Simulation summary

## Zr₂MgCaN₄ in R3̄m, #166
r²SCAN results
ε(0): 59.0

## SiAsH in Cmc2₁, #36
r2SCAN+rVV10 results
ΔHf: -0.07 eV per atom

## Sn₃Zr₅O in P6₃/mcm, #193
r²SCAN results
total magnetic moment per atom: 0.00 μB/atom

## CrKTe₃ in Cmcm, #63
r2SCAN+rVV10 results
calculated bandgap: 0.00 eV